Calculations on Ga substituting for B (GaB) (4-fold site) in KB3H8 (Cmcm) (1 in 12) with r²SCAN (remark: doubtful) yield an energy of substitution of 1.09 eV.
Calculations on KInIBr2 (P1) with DFT-LDA (remark: doubtful: it includes the strain energy of another functional's geometry) yield an enthalpy of mixing ΔH_mix from the R3 end members KInI3 and KInBr3 of 3.429 meV per atom.